Task: estimate the r2SCAN result for an O atom (bonded to 2 In and 1 Ga; 2.81 Å from the defect) at an O vacancy holding two H (charge 0; as two H on metals; the missing O was bonded to 2 In and 2 Ga; nearest metals In at 1.9 Å, Ga at 2.1 Å, In at 2.1 Å, Ga at 2.9 Å and Ga at 3.4 Å) in amorphous In-Ga oxide (In:Ga = 2:1) (remark: not checked against measurements; a learned potential made the glass; includes a lasting rearrangement of the glass; with the core hole its sign may differ).
Answer: initial-state O 1s binding-energy shift (relative to its element's mean in the defect-free film) -0.24 eV and initial-state O 1s binding-energy shift (relative to the same atom without the defect) -0.04 eV

Task: estimate the HSE06-D3(BJ) on r2SCAN+rVV10 geometries result for one H atom on free-standing monolayer h-BN with a four-atom hole (one N and its three neighbours) whose 6 rim atoms each carry one H (remark: barely checked against measurements).
Answer: binding energy (at its deepest site, against the free atom, positive if bound) 0.03 eV, energy relative to ½ H2 (at its deepest site) 2.23 eV and energy relative to an adatom on the pristine sheet (at its deepest site) 0.00 eV

Q: What does r2SCAN give for an O atom (bonded to 1 In and 2 Ga; 2.55 Å from the defect) at an O vacancy with one H 3.6 Å away (charge -1; as H on metal; the missing O was bonded to 2 In and 1 Zn; the metals nearest to the vacant site are Zn at 1.4 Å, Ga at 1.5 Å, In at 2.4 Å, Zn at 2.9 Å and Zn at 3.5 Å) in amorphous InGaZnO4 quenched at 3 K/ps (remark: not checked against measurements; a learned potential made the glass; metals trap two of the electrons, and in HSE06 such forms are almost never as stable as charge +1; without the cell's charged background, about 0.2 eV higher per unit of positive charge; with the core hole its sign may differ)?
A: The initial-state O 1s binding-energy shift (relative to its element's mean in the defect-free film) is -0.18 eV and the initial-state O 1s binding-energy shift (relative to the same atom without the defect) is 0.09 eV.

Task: estimate the r2SCAN+rVV10 result for vacancy-containing Hf0.5Zr0.5O2, antipolar o-phase (Pbca), 3.12% of O lattice sites unoccupied without compensation (in-plane lattice fixed to the polar phase's (001) plane at -2% biaxial strain, most stable orientation of this phase, one Hf16Zr16O62 special quasirandom structure).
Answer: mean Bader charge of Hf 2.72 e, mean Bader charge of Zr 2.54 e and mean Bader charge of O -1.36 e

Q: What does r2SCAN+rVV10 give for the Al_n cluster (n = 4) adsorbed on a 1T-phase HfS2 monolayer (no chemical reaction with the support) (remark: this method missed its lab check; the flat form isn't level)?
A: The energy of the heaped or upright form less the flat-lying form is -0.14 eV.

Task: estimate the PBEsol on HSE06 geometries result for a complex of a La dopant on an Al site and a Mg dopant on an Al site (La(Al)–Mg(Al)) in α-Al2O3 (charge 0, spin 1/2, about C1 symmetry, nucleus: Al with 6 O at 1.85 to 1.97 Å, 1.86 Å from the atom with the most spin) (remark: the isotropic part lacks core polarization).
Answer: isotropic ²⁷Al hyperfine coupling a -9.22 MHz and axial ²⁷Al hyperfine coupling b (A∥ = a + 2b) 0.60 MHz

Task: estimate the rev-vdW-DF2 result for an adsorbed iodine atom on an iridium (111) surface already carrying 1.9 cyclopentadienyl ligands per square nanometer (A = 1.61 nm²) (remark: this method missed its lab check on clean surfaces; the layer has a lower arrangement that the search missed).
Answer: adsorption energy (negative if bound) -2.93 eV

Task: estimate the rev-vdW-DF2//r2SCAN+rVV10 result for CF4 on Ge(100)(2×1) with a single OH and a single H on each dimer, the OH groups aligned on one side of the row (undissociated, 0.78 molecules/nm²) (remark: not checked against measurements).
Answer: adsorption energy (negative if bound) -0.19 eV

Q: What does r2SCAN give for vacancy-mediated migration of Ga in trigonal Al3Ni2 (No. 164) (replacing aluminum, with an aluminum-site vacancy as its partner)?
A: The Bader charge of Ga (at the transition state) is -0.03 e, the magnetic moment of Ga (at the transition state) is 0 μB, the relaxation volume (at the transition state) is -2.5 Å³, the shortest Ga-Ni distance (at the transition state) is 2.43 Å and the shortest Ga-Al distance (at the transition state) is 2.71 Å.

Task: estimate the RPBE at r2SCAN's lattice result for a complex of a H interstitial and a H interstitial (H(i)–H(i)) in ZnTe (charge 0, nearly D2d symmetry, local vibrational mode: the highest of 4, mainly a stretch of H-H).
Answer: harmonic wavenumber (64-site cell, one k-point) 4161 cm-1

Q: What does one-shot HSE06 on r2SCAN+rVV10 orbitals and geometries give for a vacuum-separated ZrO2 (001) slab containing 6 cation planes and constructed from the non-centrosymmetric orthorhombic structure (space group Pca2_1) (polarization along c, 1×2 cell, OH⁻-capped positive face and H⁺-capped negative face with 2 of each per cell, 1 Y replacing Zr with 1 extra H on interstitial sites per 53 Å² cell, dopants in the outermost cation layer of the H⁺-capped face) (remark: not checked against measurements)?
A: The solution energy (taking up bixbyite Y2O3 and H2O and giving off monoclinic ZrO2) is -1.382 eV per Y.

Q: What does TASK on r2SCAN geometries give for InAlP2 (P-4m2) with S on 6.25% of the P sites (1.4×10²¹ cm⁻³) (ordered alloy, periodic array of neutral dopants, at the undoped r2SCAN lattice, no spin-orbit coupling) (remark: the same calculation in HSE06 missed its lab check; the sampled k-points may miss some valleys)?
A: The optical effective mass of the electrons is 0.462 m_e and the unscreened plasma energy is 2.01 eV.

Task: estimate the r2SCAN-D4/SMD//B3LYP-D4 result for the reaction in water with HF and Si(OH)3(CH2Si(OH)3) as reactants and Si(OH)3(CH3) and SiF(OH)3 as products (purely implicit solvation in pure water, undissociated molecules at 1 M) (remark: checked against only a few measurements; the continuum hydrates HF too weakly).
Answer: Gibbs energy of reaction at 25 °C -132.6 kJ/mol

Task: estimate the PBEsol result for Nd:HfO2 in the antipolar Pbca phase, 6.25 cation% Nd, with compensating V_O on 1.56% of O sites (in-plane lattice fixed to the polar phase's (111) plane at +2% biaxial strain, most stable orientation of this phase, one Hf30Nd2O63 special quasirandom structure) (remark: not checked against measurements).
Answer: shortest edge of the pseudocubic cell 5.089 Å, middle edge of the pseudocubic cell 5.101 Å and longest edge of the pseudocubic cell 5.277 Å

Q: What does r2SCAN give for one additional H atom incorporated in an amorphous Ta75Si25 matrix (mean of all supercells, at the rate-limiting saddle of the lowest-barrier percolating path) (remark: a learned potential made the glass)?
A: The distance from H to the nearest host atom is 1.84 Å and the coordination number of H is 3.

Q: What does PBEsol give for S diffusion along the (20-21)[1-210] symmetric tilt grain boundary in hcp Ru (remark: the same calculation in r2SCAN missed its lab check)?
A: The energy of the substitutional S above the most stable state of S there is 0.00 eV, the energy of the pair of substitutional S and a vacancy on Ru sites above the most stable state of S there is 0.86 eV and the energy of the S interstitial or interstitialcy above the most stable state of S there is 0.98 eV.

Task: estimate the HSE06 result for Ge on Si's site next to S on Si's site in diamond cubic Si (Fd-3m) (net spin 0 μB at charge +2 and 1 μB at charge +1) (remark: such barriers missed their lab check, and real ones can be far lower).
Answer: classical capture barrier from the configuration-coordinate curves (hole capture at charge +1) 0.41 eV

Q: What does HSE06 give for diffusion of interstitial Zn in cubic BN (No. 216) (path: the lowest for long-range travel, charge 0) (remark: not checked against measurements)?
A: The lowest principal value of the saddle's elastic dipole less the ground state's orientation average (positive if it expands the crystal) is -25.5 eV, the middle principal value of the saddle's elastic dipole less the ground state's orientation average (positive if it expands the crystal) is -5.8 eV and the highest principal value of the saddle's elastic dipole less the ground state's orientation average (positive if it expands the crystal) is 17.7 eV.

Task: estimate the r2SCAN-D4//ωB97X-D3(BJ) result for the gas-phase protolysis SnH(CH3)3 + H2 → SnH2(CH3)2 + CH4 (remark: the same calculation in ωB97M-V missed its lab check on activation energies).
Answer: activation enthalpy at 298 K (from separated reactants, singlet path) 251.0 kJ/mol

Task: estimate the DD-PBE0 on r2SCAN geometries result for an additional ruthenium atom in the amorphous SrTiO3 matrix (charge state +2, EF at midgap, averaged over the lowest-energy site of each cell) (remark: not checked against measurements; a learned potential made the glass).
Answer: solution energy (against a free Ru atom) -4.24 eV

Q: What does HSE06-D3(BJ)//r2SCAN+rVV10 give for the reaction O-Sb(NMe2)2* + H → O-Sb(NMe2)* + HNMe2 (ligand's removal by a hydrogen atom; following O-H* + Sb(NMe2)3 → O-Sb(NMe2)2* + HNMe2; the grafted Sb is bonded to one O of the surface) on α-cristobalite SiO2(101) with 4.9 single silanols per nm² (1.63 nm² cell) (remark: not checked against measurements)?
A: The reaction energy (from the separated reactants to the separated products) is -1.43 eV.

Q: What does r2SCAN give for an In vacancy in the interface region of HfO2 on In-terminated InAs(001) (3.5 Å into the InAs from interface 2, the lower cation-terminated (001) face of InAs against HfO2, at a site bonded to 4 As, Fermi level at the VBM of InAs, against tetragonal In) (remark: one site in one model; not converged with the cell's size; not checked against measurements)?
A: The formation energy (charge -1) is 3.07 eV.

Q: What does rev-vdW-DF2//r2SCAN+rVV10 give for the reaction C3H8(g) → CH(CH3)2* + H* (dissociative adsorption; CH(CH3)2 goes to the Ga atom and H to the N atom) at two top atoms that face each other across a trough (bare Ga and bare N) on clean GaN(10-10) (1.32 nm² cell) (remark: r2SCAN+rVV10 missed its lab check on barriers)?
A: The activation barrier (from the adsorbed state) is 0.79 eV, the transition-state energy (relative to the separated reactants) is 0.39 eV, the reverse barrier is 1.34 eV and the overall barrier (largest rise from any state to a later one) is 0.79 eV.

Task: estimate the r2SCAN+rVV10 on rev-vdW-DF2 geometries result for an ordered monolayer of the phosphonic acid C10H6F17O3P (R-PO(OH)2 → RPO3H* + H*, R = 1H,1H,2H,2H-perfluorodecyl, H* on a surface anion) on bare tetragonal SrTiO3(001), SrO-ended (1.65 molecules per nm², 1 per cell) (remark: this kind of calculation missed its lab check; such changes were mostly too negative; protons moved, so the layer isn't quite the equation's product).
Answer: change in work function on coating (the step in the vacuum level, with no band bending) 2.35 eV